1. Co2CuAl [No. 187]: EAM (force field) bulk modulus K 99 GPa
2. In2BAlSb4 [No. 115]: MACE-MPA-0 (machine-learned potential) Voigt–Reuss–Hill shear modulus 18.48 GPa, VRH-averaged elastic modulus E 49.31 GPa, C11 74.34 GPa, C12 23.75 GPa, C13 44.80 GPa, C33 79.08 GPa
3. hexagonal WSi2: GGA-PBEsol lattice constant a 4.578 Å, c-axis length 6.607 Å, mass density 9.970 g/cm³, average nearest-neighbor distance 2.563 Å; vs experimental value: a = 4.614, c = 6.414 Å (hexagonal), density = 10.12 g/cm³ (CrSi2 type (C40), X-ray density)
4. NbP [No. 109], -4.5% biaxial strain in the (100) plane: PET-MAD-S 1.6+D3(BJ) (machine-learned potential) mean atomic volume 15 A^3/atom
5. Cs2InYBrCl5 [No. 107], on the lattice of Cs2InBiBrCl5: GGA-PBE average nearest-neighbor distance 2.931 Å, ⟨d⟩ from the Y site to its 6 NNs 2.677 Å
6. ordered In0.25Ga0.75Se0.75S0.25 [No. 156], +2% biaxial strain in the (0001) plane: PET-OMat-S+D3(BJ) (machine-learned potential) lowest zone-centre optic mode frequency (negative when imaginary) 20.23 1/cm
7. cubic perovskite YAlO3 [No. 221]: HSE calculated direct gap E_g,dir 5.050 eV
8. WRh [No. 123]: PET-MAD-S 1.6 (machine-learned potential) lowest zone-centre optic mode frequency (negative when imaginary) 148.2 1/cm
9. Ti2AgAl5 [No. 3]: r²SCAN near-Fermi-level density of states (DOS, window half-width ≈ 0.2 eV) 0.586 states/eV per atom
10. NbW2Mo3 [No. 12], -1.6% biaxial strain in the (010) plane: rev-vdW-DF2 calculated electronic band gap 0.0 eV
11. ordered In0.5Ga0.5Se0.5Te0.5 [No. 160]: LDA C33 32.21 GPa, C44 10.44 GPa, ν (Hill average) 0.258
12. CuInGeSe4 [No. 82], -1% biaxial strain in the (001) plane: SevenNet-0+D3(BJ) (machine-learned potential) mean atomic volume 25 A^3/atom
13. Hf2W2NbN5 [No. 8]: GGA-PBEsol mean atomic volume 11 A^3/atom
14. La2ScGaO6 [No. 225]: GGA-PBEsol effective mass of electrons 0.60 m₀
15. TiSTe, 2D form, +1.5% uniaxial strain in its plane, at right angles to a shortest lattice vector, other dimensions held: GGA-PBEsol E_vac − E_F 5.1 eV
16. InF3 [No. 167]: GGA-PBEsol static dielectric constant κ 6